Simulation summary

[r2SCAN meta-GGA] MgLa2Zn (Fm-3m), neutral Zn-on-Mg antisite, 32-atom cell: DOS within ~0.4 eV of EF = 0.934 states/eV per atom
[DFT (PBEsol)] SrIrNi (Imma, No. 74), Ag atom occupying an Ir lattice site (Ag_Ir), 1/12 substitution: DOS within ~0.4 eV of EF = 0.769 states/eV per atom
[HSEsol] CdHg₆SeTe₆ (Imm2, No. 44): calculated highest occupied to lowest unoccupied eigenvalue gap = 0.000 eV
[Stillinger-Weber (force field)] Cd2Zn4S3Se3 (Cm): ΘD (elastic) = 296.4 K
[r2SCAN+SOC] PtSn₂(100) surface (P2₁/c, No. 14), 12.1 Å thick film: DOS within ~0.2 eV of EF = 0.456 states/eV per atom
[DFT (PBEsol)] α-Cr₅Al₈ (R3m, No. 160), Mo atom occupying a Cr lattice site (Mo_Cr) (next to 3 Al and 9 Cr), 1/10 substitution: DOS within ~0.4 eV of EF = 0.805 states/eV per atom, spin polarization near the Fermi level = -4.60 %, M_tot per cell = 9.745 μ_B, maximum atom-resolved spin moment = 1.544 μ_B
[r2SCAN+SOC] AuSn₂Sb(112̄0) surface (R3̄m, No. 166), 6.3 Å thick film: workfunction = 4.37 eV
[optB88-vdW] Ca₂Al₂Se₅ (P3̄m1, No. 164), neutral vacant Ca site (Va_Ca), 36-atom supercell, elemental reference states (remark: doubtful: it includes the strain energy of another functional's geometry): ΔEf = 5.90 eV
[r2SCAN meta-GGA] TiTaIr₂ (P4/mmm, No. 123), Nb atom occupying a Ta lattice site (Nb_Ta), 1/8 substitution: DOS within ~0.4 eV of EF = 0.505 states/eV per atom
[r2SCAN meta-GGA] RhPtAg (P4/nmm), Ni substituting for Pt, 12.5% Ni: DOS within ~0.4 eV of EF = 0.921 states/eV per atom
[r2SCAN meta-GGA] Hf₃Ti₂TaN₆(010) surface (C2/m, No. 12), 4.7 Å thick film: workfunction = 3.37 eV
[DFT-LDA] LaRhSi (P2₁3, No. 198) (remark: doubtful: it includes the strain energy of another functional's geometry): formation enthalpy = -0.94 eV/atom
[DFT (PBEsol)] Co₅Cu₂(100) surface (Immm, No. 71), 4.9 Å thick film (remark: doubtful): spin polarization near the Fermi level = -63.51 %
[HISS] NpSeO₅, two-dimensional crystal (remark: doubtful): calculated largest gap near EF = 4.712 eV
[HSE12] Co₆Zn₂CdSi₃ (Cmmm, No. 65): volume per atom = 11.3 Å3/atom
[r2SCAN meta-GGA] Ti₃Te₄, thin film exposing the (110) face, around 7 angstroms thick, outermost tellurium swapped out for selenium: DOS within ~0.2 eV of EF = 0.507 states/eV per atom, spin polarization near the Fermi level = -3.11 %, maximum atom-resolved spin moment = 0.909 μ_B
[r2SCAN meta-GGA] Co5Cu (P-6m2), (11-20) surface, 4.9 Å film: surface energy σ = 2.37 J/m^2
[revTPSS] Ag₂Ga₂GeO₆ (C2/m, No. 12) (remark: doubtful: it includes the strain energy of another functional's geometry): formation enthalpy = -1.32 eV/atom
[BEEF-vdW] Pt7Ni4 (P-1), (100) surface, 13.6 Å film: DOS within ~0.2 eV of EF = 1.504 states/eV per atom, spin polarization near the Fermi level = -47.45 %, maximum atom-resolved spin moment = 0.849 μ_B
[DFT-LDA] PbZrO₃(110) surface (P2₁/c, No. 14), 8.7 Å thick film: VBM depth below vacuum = 5.29 eV
[revTPSS] HgZnSTe (P6₃mc, No. 186), I atom occupying a Te lattice site (I_Te), 1/8 substitution: calculated highest occupied to lowest unoccupied eigenvalue gap = 0.000 eV
[PET-OMat-S (machine-learned potential)] La3Ni4In2 (C2/m): volume per atom = 21.6 Å3/atom
[r2SCAN meta-GGA] NaPdO₆I(112̄0) surface (P312, No. 149), 10.3 Å thick film: calculated Eg = 0.36 eV
[SG4] La₄Cs₄SeS₃Te₄ (R3m, No. 160): volume per atom = 36.6 Å3/atom